Pd₆AuIn₈ [No. 148] / r²SCAN / unit-cell parameter a 7.884 angstrom / c lattice constant 16.56 angstrom
Cu₂CdGeSSe₃ [No. 8], (010) face, 4.0 Å thin film / GGA-PBEsol / γ_surf 0.47 J m-2
cubic spinel ZnGa₂O₄, beryllium atom occupying a zinc lattice site, substituted fraction x = 1/4 / DD-PBE0 / theoretical widest band gap in the vicinity of the Fermi level 5.510 eV / theoretical highest occupied to lowest unoccupied eigenvalue gap 5.510 eV
Cs₂PdH₂ [No. 58], platinum atom occupying a palladium lattice site, substituted fraction x = 1/6 / r²SCAN / substitutional energy -0.46 eV
WPd₁₂ [No. 204], (001) face, 11.0 Å thin film / r²SCAN / work function φ 4.91 eV
BN [F-43m], Cd substituting for B, 1 in 27 / optPBE-vdW / theoretical widest band gap in the vicinity of the Fermi level 3.632 eV / theoretical highest occupied to lowest unoccupied eigenvalue gap 0.000 eV; vs experiment: undoped BN (cubic (zincblende), F-43m): band gap 6.0 eV (indirect)
MgTi2Rh3 [P4/mmm], neutral Mg vacancy, 24-atom cell / r²SCAN / DOS within ~0.4 eV of EF 0.639 states/eV per atom
GdSi, thin (010)-oriented layer, ~8 Å thick, outermost Gd replaced by La / r²SCAN / DOS within ~0.2 eV of EF 0.406 states/eV per atom / spin polarization around the Fermi energy 10.82 % / largest single-site spin moment (m_max) 7.366 μB
Mg₆SeSTe₄ [No. 8] / HSE06 / volume per atom 30.2 Å³/atom
Li2FeSiO4 [Pmn21] / HSE06 / theoretical highest occupied to lowest unoccupied eigenvalue gap 3.639 eV / largest single-site spin moment (m_max) 3.638 μB
TiSiGe [P2/c], (001) surface, 4.2 Å film / GGA-PBEsol / γ_surf 1.95 J m-2
In₅Te₂SeS₂ [No. 166], (112̄0) face, 4.1 Å thin film / rev-vdW-DF2 / work function φ 4.90 eV
U₄SbPN₄ [No. 65] / GGA-PBEsol / heat of formation -1.18 eV per atom
Co₃Al₄ [No. 166], (101̄1) face, 6.8 Å thin film / EAM (force field) / γ_surf 2.42 J m-2
LuCuO₃ [No. 62] / HSE06 / theoretical lowest direct bandgap 1.824 eV
Cd3SSeTe [P63mc] / PET-OMAD-S (machine-learned potential) / heat of formation -0.49 eV per atom